Simulation summary

Compound, Space group, Theory, Theoretical min. direct gap [eV]
ordered MoS₀.₅SeTe₀.₅, No. 156, HSE06 hybrid DFT, 1.953
HfGeO4, P-4m2, GW (G0W0@LDA), 2.544